According to DFT (r2SCAN), YAlO3 (R-3c) has a formation energy of -3.60 eV per atom. In the lab, YAlO3 (perovskite, Pnma) shows a formation enthalpy of -1813.4 kJ/mol, or -3.7589 eV/atom (298 K). According to DFT (r2SCAN), Na3SrTa4O12 (Im-3) has a formation energy of -2.98 eV per atom.